{"compound": "MgLaAu2Zn2", "space_group": "C2/m", "method": "HSE06 hybrid DFT", "calculated bandgap energy [eV]": 0.00}
{"compound": "BaRuZnP", "space_group": "P4/nmm", "system": "(100) surface, 5.9 Å film", "method": "optB88-vdW", "calculated bandgap energy [eV]": 0.00}